Compound, Case, Theory, Remark, "Segregation energy averaged over the solute atoms (from the most favourable site in bulk RuAl, negative for binding) [eV]"
N at the Σ75 (3 -4 0)/(2 -11 10) 52.2° asymmetric GB in CsCl-type RuAl, "lowest-energy solute arrangement identified, 3.0 per nm²", GGA-PBEsol, not checked against measurements; the solute changed the boundary's structure; a lower structure may exist, -0.81